Task: estimate the PET-MAD-S 1.6 (machine-learned potential) result for Au6Ba2MgTl5 in Pm.
Answer: bulk modulus K 45 GPa

Task: estimate the DFT-PBEsol result for WNi4 in I4/m.
Answer: bulk modulus K 266 GPa